Formula & Theory & Remark & Result \\
\hline
Gd5Si3 on Ge(111) & r²SCAN with HSE06 band edges & 4f levels left out & Schottky barrier Φ$_n$ 0.50 eV; Schottky barrier Φ$_p$ 0.15 eV \\
thulium nitride (100)/AlGaN$_2$(100) [wurtzite (11-20)] junction & r²SCAN+rVV10 & - & work per unit area to separate the interface into two free surfaces 1.20 J m⁻²; minimum interfacial distance 2.00 Å; interface dipole potential -1.07 eV \\
hexagonal carbon(0001)/SrNb$_4$O$_6$(001) junction & r²SCAN+rVV10 & - & work per unit area to separate the interface into two free surfaces 0.81 J m⁻²; minimum interfacial distance 2.97 Å; V$_{CPD}$ 2.91 eV \\
film of ruthenium on 6H-SiC(000-1) & r²SCAN with HSE06 band edges & this method failed its lab check & Schottky barrier Φ$_n$ 1.08 eV; Schottky barrier Φ$_p$ 1.83 eV \\